First-principles data

SrPd3B (space group Pm-3m); r2SCAN meta-GGA; ε_2^inter(0.5 eV): 41; ε_2^inter(0.75 eV): 26; ε_2^inter(1 eV): 18; ε_2^inter(1.25 eV): 14; ε_2^inter(1.5 eV): 12; ε_2^inter(2 eV): 22